1. rhombohedral Cd3Hg2Zn2Se7 (space group R3m, No. 160): DFT (PBEsol) elastic constant C44 14.87 GPa, Poisson's ratio (Hill average) 0.358, longitudinal speed of sound in a polycrystal 3.480 km/s, transverse speed of sound in a polycrystal 1.636 km/s, elastic Debye temperature 183.5 K
2. tetragonal Lu10CuAu (space group I4/mmm, No. 139), uniaxial strain ∥ [001]: +2.4%: r²SCAN+SOC volume 26.6 Å³ per atom
3. HfMoS3Te (space group P3m1), on the lattice of TiMoS3Te: HSE06 hybrid DFT computed band gap 0.00 eV
4. monoclinic Al5P2As3 (space group C2, No. 5): r2SCAN meta-GGA computed smallest direct gap 2.227 eV